Compound, Method, Shortest interatomic distance to Cu at the equilibrium adsorption site (lowest in energy) [Å], "Vertical adatom height in the most favourable adsorption site, referenced to the clean surface's outermost atom [Å]", Bader charge at the most stable site [e], Magnitude of the Hirshfeld atomic spin population N↑ − N↓ of the adatom at the minimum-energy site [μ_B]
Nb monomer on Cu(100), r2SCAN+rVV10, 2.52, 1.75, 0.66, 2.40